{"compound": "cubic Mg4Rh8Al3Si", "space_group": "Pm-3m", "method": "MS-B86bl", "remark": "doubtful: it includes the strain energy of another functional's geometry", "mixing enthalpy with respect to Fm-3m MgRh2Si and Fm-3m MgRh2Al [meV/atom]": -27.34}